Calculated properties

crystal & symmetry & theory & elastic constant C44 [GPa] \\
\hline
LiZnAsO$_{4}$ & I$\bar{4}$ & PET-OMat-S (machine-learned potential) & 36.04 \\